DFT results

[DFT-PBE] Fe2GaSb in P21, no. 4, biaxially strained by -1.6% in the (001) plane: lattice parameter a = 4.786 Å, lattice constant b = 4.847 Å, unit-cell parameter c = 4.964 Å, crystal density = 8.745 g/cc, nearest-neighbor distance averaged over all atoms = 2.491 Å, distance from antimony to the closest atom in its first coordination shell = 2.517 Å
[DFT-PBE] ordered Ge0.25Si0.75 in P3m1, no. 156, +1.6% [0001] uniaxial strain: lattice parameter a = 3.895 Å, unit-cell parameter c = 6.550 Å, crystal density = 3.028 g/cc, nearest-neighbor distance averaged over all atoms = 2.398 Å, distance from silicon to the closest atom in its first coordination shell = 2.388 Å, longest Si bond length in the first coordination shell = 2.468 Å
[PBE+D3(BJ)] HfPtSe4 in P2/m, no. 10, biaxially strained by +0.8% in the (100) plane: lattice parameter a = 5.836 Å, lattice constant b = 3.772 Å, unit-cell parameter c = 6.159 Å, crystal density = 8.448 g/cc, nearest-neighbor distance averaged over all atoms = 2.578 Å, distance from platinum to the closest atom in its first coordination shell = 2.549 Å
[DFT-PBE] In4Al2P3As3 in P3m1, no. 156: lattice parameter a = 4.172 Å, unit-cell parameter c = 20.64 Å, crystal density = 4.436 g/cc, nearest-neighbor distance averaged over all atoms = 2.523 Å